We ran PBE on TaNbN2 [P-6m2] (+1% biaxial strain in the (11-20) plane) and found that its strain normal to the (11-20) plane is -0.613 %.
We ran PBEsol on Sr3ZrTi2O9 [#164] (under biaxial strain of -1.5% in the (11-20) plane) and found that its strain normal to the (11-20) plane is 1.065 %.
We ran PBEsol on CdZnS2 [#156] (under biaxial strain of +4.5% in the (11-20) plane) and found that its strain normal to the (11-20) plane is -3.838 %.
We ran r2SCAN on zirconium sulfocarbide MAX phase (under biaxial strain of +1.2% in the (11-20) plane) and found that its strain normal to the (11-20) plane is -0.715 %.
When CuPt-ordered In2AsSb [R3m] (+1.6% biaxial strain in the (11-20) plane) is calculated with PBEsol, the strain normal to the (11-20) plane is -1.116 %.
When HgSiN2 [#156] (under biaxial strain of +2.4% in the (11-20) plane) is calculated with PBE, the strain normal to the (11-20) plane is -1.871 %.